First-principles data

Within r²SCAN, orthorhombic Cu2MgF6 (Pnnm, No. 58) is found to have a hole effective mass along the b axis of 6.0 mₑ and a hole effective mass along the a axis of 11 mₑ.

Within r2SCAN+rVV10, C15H13ClN2O (P21) is found to have a hole effective mass along the b axis of 5.0 mₑ, a hole eff. mass (12° from [101]) of 6.2 mₑ and a hole eff. mass (24° from [10−1]) of 20 mₑ.

Within r2SCAN+rVV10, rhombohedral TaHS2 (R3m, No. 160) is found to have an in-plane (ab) hole effective mass of 0.68 mₑ and a hole effective mass along c of 1.6 mₑ.

Within r2SCAN+rVV10, monoclinic FrTlSb (C2/m, No. 12) is found to have a hole effective mass at 4 degrees from the crystallographic c direction of 0.18 mₑ, an effective hole mass along a direction tilted 4° from the normal to the b–c plane of 1.1 mₑ and a hole effective mass along the b axis of 3.0 mₑ.

triclinic C16H14Cl2Mo2N6O5 (P-1, No. 2) was studied in r2SCAN+rVV10, where its hole mass 8° off the a-axis equals 2.5 mₑ, its hole effective mass at 7 degrees from the crystallographic c direction equals 8.8 mₑ and its hole effective mass at 7° from the normal to the ac plane equals 31 mₑ.

Within r2SCAN+rVV10, RbKAl2Cl8 (R-3) is found to have an in-plane (ab) hole effective mass of 15 mₑ and a hole effective mass along c of 7.2 mₑ.

triclinic C12H14N2O6P2Zn (P-1, No. 2) was studied in r2SCAN+rVV10, where its hole mass 12° off the a-axis equals 2.8 mₑ and its hole effective mass at 13 degrees from the crystallographic c direction equals 5.8 mₑ.

Gd10C4Cl17 (P-1) was studied in r2SCAN+rVV10, where its hole eff. mass (5° from [101]) equals 13 mₑ and its hole eff. mass (14° from [1−1−1]) equals 44 mₑ.

tetragonal BiMn2PaO8 (I-4m2, No. 119) was studied in r2SCAN+U, where its in-plane (ab) hole effective mass equals 1.9 mₑ and its hole effective mass along c equals 1.6 mₑ.

Within r2SCAN+rVV10, monoclinic Na2Ga2Te3S (C2, No. 5) is found to have an effective hole mass along a direction tilted 8° from the normal to the b–c plane of 0.36 mₑ, a hole effective mass at 8 degrees from the crystallographic c direction of 0.93 mₑ and a hole effective mass along the b axis of 1.0 mₑ.

rhombohedral CsSr2AtO6 (R3, No. 146) was studied in r²SCAN, where its in-plane (ab) hole effective mass equals 6.8 mₑ and its hole effective mass along c equals 25 mₑ.

monoclinic MnNbO4 (Pm, No. 6) was studied in r2SCAN+U, where its hole eff. mass (7° from [10−1]) equals 1.1 mₑ, its hole effective mass along the b axis equals 2.6 mₑ and its hole eff. mass (16° from [101]) equals 5.3 mₑ.

Within r2SCAN+rVV10, W2MoTe2Se4 (P3m1) is found to have an in-plane (ab) hole effective mass of 0.73 mₑ.

rhombohedral Cs4ZnSb2 (R-3m, No. 166) was studied in r2SCAN+rVV10, where its in-plane (ab) hole effective mass equals 1.7 mₑ and its hole effective mass along c equals 1.6 mₑ.

Within r2SCAN+rVV10, K3Y3NpSe8 (R-3m) is found to have an in-plane (ab) hole effective mass of 4.1 mₑ.

Within r²SCAN, rhombohedral RbTl2Al3F12 (R-3m, No. 166) is found to have an in-plane (ab) hole effective mass of 16 mₑ and a hole effective mass along c of 17 mₑ.